DFT results

We ran PW91 on an isolated sheet of TaVSe2S2 and found that its computed band gap is 0.00 eV. We ran r²SCAN on tetragonal MnFePtNi9 [P4mm, tetragonal] (-2.4% biaxial strain in the (110) plane) and found that its magnetic moment is 1.06 μB per atom. We ran PET-OMat-S (machine-learned potential) on tetragonal AgIn4 [I4/mmm, tetragonal] (remark: doubtful: it relaxed to a cell whose proportions differ from the given one's by over 8%) and found that its bulk modulus is 37 GPa. We ran PET-OMAD-S (machine-learned potential) on monoclinic In4AlSb5 [Cm, monoclinic] and found that its bulk modulus is 41 GPa.